First-principles data

Calculations on the neutral Ge vacancy (site 3 of 3) in La2Pd4Ge3As (space group P4mm, #99) (30-atom cell) with r2SCAN meta-GGA yield an electronic DOS in a window of about ±0.4 eV centered on the Fermi energy of 0.555 states/eV per atom.
Calculations on an I dopant on a Te site in HfPtSe2Te2 (space group P-3m1, #164) (1 in 8) with r2SCAN+rVV10 yield an electronic DOS in a window of about ±0.4 eV centered on the Fermi energy of 0.294 states/eV per atom.
With HSE06 hybrid DFT, we obtain for the neutral Se vacancy (site 1 of 5) in Sn3Ge2Se10 (space group P-3m1, #164) (45-atom cell) an electronic DOS in a window of about ±0.4 eV centered on the Fermi energy of 0.260 states/eV per atom.
Calculations on FePdNi2B2 (space group Fmm2, #42) with DFT (PBEsol) yield an electronic DOS in a window of about ±0.4 eV centered on the Fermi energy of 0.767 states/eV per atom, a spin polarization ratio near the Fermi energy of -27.24 % and a maximum spin magnetic moment on a single atom of 1.876 Bohr magnetons.
Calculations on a Cl dopant on a S site in Sc4ZnS2 (space group P21/m, #11) (1 in 8) with r2SCAN meta-GGA yield an electronic DOS in a window of about ±0.4 eV centered on the Fermi energy of 0.629 states/eV per atom.
Calculations on a Ga dopant on a Si site in HfNi4Si2 (space group P42/mnm, #136) (1 in 8) with r2SCAN+SOC yield an electronic DOS in a window of about ±0.4 eV centered on the Fermi energy of 0.724 states/eV per atom.
With SOGGA, we obtain for Au substituting for Cu in Ni4Cu4Zn (space group I4/mmm) (1 in 12) an electronic DOS in a window of about ±0.4 eV centered on the Fermi energy of 1.011 states/eV per atom.
With MVS, we obtain for the neutral Sc vacancy in ScIr2In (space group P4/mmm, #123) (32-atom cell) an electronic DOS in a window of about ±0.4 eV centered on the Fermi energy of 0.345 states/eV per atom.
With DFT (PBEsol), we obtain for Al4Hf2NbC6 (space group R-3m, #166) an electronic DOS in a window of about ±0.4 eV centered on the Fermi energy of 0.187 states/eV per atom.
With DFT-LDA, we obtain for Ta3Si5C8 (space group Pm) an electronic DOS in a window of about ±0.4 eV centered on the Fermi energy of 0.333 states/eV per atom.
Calculations on Cu substituting for Au (11-fold site) in CoAu2In2 (space group P3m1) (1 in 12) with DFT (PBEsol) yield an electronic DOS in a window of about ±0.4 eV centered on the Fermi energy of 0.772 states/eV per atom, a spin polarization ratio near the Fermi energy of -42.04 %, a total magnetic moment per cell of 5.704 Bohr magnetons and a maximum spin magnetic moment on a single atom of 1.047 Bohr magnetons.
With WC, we obtain for Ba4SnPbBi5 (space group Pm, #6) an electronic DOS in a window of about ±0.4 eV centered on the Fermi energy of 0.506 states/eV per atom.
Calculations on a Fe dopant on a Mn site in Ba2CaMnO6 (space group Fm-3m, #225) (1 in 4) with DFT (PBEsol) yield an electronic DOS in a window of about ±0.4 eV centered on the Fermi energy of 0.651 states/eV per atom, a spin polarization ratio near the Fermi energy of 37.12 %, a total magnetic moment per cell of 5.663 Bohr magnetons and a maximum spin magnetic moment on a single atom of 2.243 Bohr magnetons.
With LDA+SOC, we obtain for a neutral Zn vacancy in BaCaZn2Ga2 (space group P-3m1) (24-atom cell) an electronic DOS in a window of about ±0.4 eV centered on the Fermi energy of 0.560 states/eV per atom.
With r2SCAN+D3(BJ), we obtain for a Zn dopant on a Pt site in Cu3Au-type Pt3Sn (1 in 24) an electronic DOS in a window of about ±0.4 eV centered on the Fermi energy of 0.290 states/eV per atom.
With HSE06 hybrid DFT, we obtain for Ta4CoSi (space group P4/mcc, #124) an electronic DOS in a window of about ±0.4 eV centered on the Fermi energy of 0.524 states/eV per atom.